First-principles data

S substituting for Al at the (211) twin boundary in θ-CuAl2, solute concentration per unit boundary area: 1.36 nm⁻² by PBEsol (remark: not checked against measurements; may include another fault beside the boundary) => lowest segregation energy relative to the same kind of site in bulk CuAl2 (negative if bound) -0.34 eV